At the r2SCAN meta-GGA level, Rb3BN2 (C2/c, No. 15) (gap: HSE06, wavelength: 589, thickness: 500) shows a computed Kane energy at the minimum direct band gap of 0.00 eV.